According to HSE03, Ti3HfNb2GeSi2 (Amm2) has a computed energy band gap of 0.00 eV.

At the DFT (r2SCAN) level, Ag2BiPO6 (C2/m) shows a computed energy band gap of 0.36 eV.